Calculations on BiVO4 (bismuth vanadium tetraoxide) in P3121 with GGA-PBE yield a magnetic moment of 0.00 μB/atom.
With r²SCAN+U, we obtain for PbO in P4/nmm a magnetic moment of 0.00 μB/atom.
With r²SCAN, we obtain for LaCdAl2 in Cmcm a magnetic moment of 0.00 μB/atom.
Calculations on MgMn2Ga2Si in P4mm with r²SCAN+rVV10 yield a magnetic moment of 0.00 μB/atom.
With r²SCAN, we obtain for Cs2NiH4 in I4/mmm a magnetic moment of 0.00 μB/atom.
Calculations on layered lithium chromite in R-3m with r²SCANh yield a magnetic moment of 0.00 μB/atom.
Calculations on Ba3Hg2Cd6Zn4 in I4/mmm with r²SCAN yield a magnetic moment of 0.00 μB/atom.
With r²SCAN, we obtain for ZnAlPS in R3 a magnetic moment of 0.00 μB/atom.
Calculations on Rb2TeI6 (rubidium hexaiodotellurate(IV)) in Fm-3m with GGA-PBE yield a magnetic moment of 0.00 μB/atom.
Calculations on CsNb4Cl11 in Pmma with r²SCAN+rVV10 yield a magnetic moment of 0.00 μB/atom.
Calculations on ZrTc2Sn in Fm-3m with r²SCAN yield a magnetic moment of 0.43 μB/atom.
With r²SCAN, we obtain for KBa2Ta3O10 in Amm2 a magnetic moment of 0.00 μB/atom.